DFT results

Task: estimate the LAK + defect scattering theory result for Os at a substitutional site in Ru (elemental ruthenium) in P63/mmc, No. 194 (remark: spin-orbit coupling would change it).
Answer: isotropic average of the dilute-limit defect resistivity per at.% 0.150 μΩ cm per at.%

Task: estimate the RPBE + defect scattering theory result for Sn at a substitutional site in Nb (columbium) in Im-3m, No. 229.
Answer: dilute-limit defect resistivity per at.% 5.61 μΩ cm per at.%

Q: What does r²SCAN + defect scattering theory give for Si replacing Cu in CuAl in C2/m, No. 12 (Cu site, Wyckoff position 4i, nearest neighbor Al at 2.38 Å, β = 125°) (remark: not checked against measurements)?
A: The isotropic average of the dilute-limit defect resistivity per at.% is 7.36 μΩ cm per at.%, the residual resistivity increase per at.% of defects along [100], dilute limit is 9.78 μΩ cm per at.%, the dilute-limit defect resistivity per at.% for current along b is 5.92 μΩ cm per at.% and the Δρ_0,c per at.% in the dilute limit is 6.36 μΩ cm per at.%.

Task: estimate the PBEsol + defect scattering theory result for Ru replacing Si in CoSi (cobalt monosilicide) in P213, No. 198 (remark: not checked against measurements; only the initial slope, as a whole at.% may add far less; may not be converged with the cell's size; it's magnetic in only some functionals).
Answer: dilute-limit defect resistivity per at.% 1420 μΩ cm per at.%